DFT results

formula  method  solution energy of copper [eV]  activation energy for copper migration [eV]  GB energy [J m⁻²]
film of TiN 2 nm thick with scandium segregated at its Σ5(210) grain boundaries  DFT (PBE)  0.832  0.978  1.63
10 nm thick TiN with Σ5(210) grain boundaries decorated with both Al and S  DFT (PBE)  0.955  0.895  -0.677